Simulation summary

| Compound | Case | Functional | Remark | Bader charge of O (ground state) [e] | Bader charge of O (with the core hole, counting its charge) [e] | Adsorbate's gain of Bader electrons with the core hole (which overstates the charge transfer) |
|---|---|---|---|---|---|---|
| clean ($\bar{1}$11) face of ZrO$_{2}$ in the monoclinic phase | O atom (in C3H7O; bonded to C, and to Zr of the surface) of reacted Ti(OiPr)4 (split into C9H21O3Ti (on O and Zr) and C3H7O (on Zr)), surface coverage 0.56 nm⁻² | r2SCAN on r2SCAN+rVV10 geometries | other products may be lower | -1.23 | -0.73 | 0.25 |